Calculated properties

bare Mo(110), reaction [C4H9S]* + Si(OH)(OtBu)3 → OH* + [C4H9S]Si(OtBu)3 (Si(OH)(OtBu)3 = tris(tert-butoxy)(hydroxy)silane) at a full inhibitor layer of butanethiol (bound by BuSH → C4H9S* + ½ H2; 5.9 per nm²), 1.54 nm² cell, gas at 10 Pa | transition-state theory on optB88-vdW//r2SCAN+rVV10 (remark: not checked against measurements; a surface atom is drawn up, over an unknown barrier; an inhibitor lifts off the surface, over an unknown barrier; from a constrained structure, not a true saddle; the final products' energy is unknown; with estimated vibrations) | log10(r_net / s⁻¹) per site at 150 °C, competing reactions neglected: -97.1 | log10(r_net / s⁻¹) per site at 250 °C, competing reactions neglected: -79.3 | log10(r_net / s⁻¹) per site at 350 °C, competing reactions neglected: -67.1
Ru(0001) (clean surface), reaction [C9H21NO3Si]H* + Ru(EtCp)2 → [C9H21NO3Si]Ru(EtCp)* + EtCpH (Ru(EtCp)2 = bis(ethylcyclopentadienyl)ruthenium) at a full inhibitor layer of (3-aminopropyl)triethoxysilane (bound by APTES → SiC9H22NO3* + ½ H2; 1.3 per nm²), 1.57 nm² supercell | r2SCAN+rVV10 (remark: not checked against measurements; from a constrained structure, not a true saddle) | transition-state energy relative to the separated reactants: 1.93 eV | activation energy from the adsorbed state: 2.91 eV